## cubic Ca3Ir4Sn4 (I-43m)
SG4 results
density of states within about 0.4 eV of the Fermi level: 0.472 states/eV per atom

## monoclinic ordered Ge1.5Si3.5C (Cm)
r2SCAN results
lattice constant a: 12.09 Å
lattice constant b: 3.617 Å
lattice constant c: 10.33 Å

## monoclinic CoPt3Cu8Al2 (Pm)
HSE06 results
remark: doubtful
energy of mixing from Pt2Cu4Al and Co2Cu4Al in the R3m structure: -36.30 meV/atom

## monoclinic BaCF (C2/m), As_{C} defect, site fraction 1/8
DD-RSH-CAM results
remark: doubtful
calculated widest gap near the Fermi level: 2.296 eV

## rhombohedral ScAsO3 (R3m)
LDA results
calculated band gap: 4.12 eV

## monoclinic VTe3 (P2_1/m), sheet, 2-layer-thick film
PBEsol+DMFT results
largest lasting moment of a d shell in the paramagnet: 0.956 μB
largest instantaneous moment of a d shell: 2.088 μB
mass enhancement of the quasiparticles: 1.949

## orthorhombic Na5Co2S4Br (Imm2)
LDA results
largest spin moment on one atom: 1.767 μB

## trigonal ordered InP0.5Sb0.5 (P-3m1)
TM results
calculated band gap: 0.00 eV

## cubic NbMnIrAl (F-43m)
PBEsol results
remark: doubtful: the average over energy may be far from the value at the Fermi level itself, and can even change the other way
density of states within about 0.4 eV of the Fermi level: 0.320 states/eV per atom

## trigonal FrAg3S2 (P-3m1), Ag_{i}^{×} defect, 36-atom supercell, elemental reference states
r²SCAN+D4 results
remark: doubtful: it includes the strain energy of another functional's geometry
defect formation energy: 1.30 eV

## Co8C3N (C2/m)
PET-OMat-S (machine-learned potential) results
volume: 9.1 Å³ per atom

## tetragonal V7Ru(100) (I4/mmm), 4.2 Å slab
HSE12 results
density of states within about 0.2 eV of the Fermi level: 0.936 states/eV per atom

## monoclinic ZnSb2(001) (P2_1/c), 4.3 Å slab
r²SCAN+D3(BJ)+SOC results
remark: doubtful: it includes the strain energy of another functional's geometry
surface energy: 0.55 J/m²

## Hf3VS8 (P2/m), Ta substituting for Hf (site 1 of 3), 1 in 6
PBEsol+DMFT results
largest lasting moment of a d shell in the paramagnet: 1.436 μB
largest instantaneous moment of a d shell: 2.104 μB

## tetragonal Sr2CoTcO6(100) (I4/m), 5.5 Å slab
HSE06 results
remark: not the ground state
largest spin moment on one atom: 2.506 μB

## monoclinic ordered Ta0.25Nb0.75AsSe (C2)
r²SCAN+SOC results
remark: doubtful: the cell and its end members may not have kept one structure
energy of mixing from TaAsSe and NbAsSe in the Immm structure: -0.977 meV/atom